PBEsol predicts that ordered Hf0.5Zr0.5O2 (Pmmn) (under +2.25% shear between [100] and [001]) (remark: doubtful) has a hole mass (harmonic mean over directions) of 1.676 m_e.
PBE gives Rb2PdBr4 (P4/mmm) (remark: doubtful) a hole mass (harmonic mean over directions) of 4.889 m_e.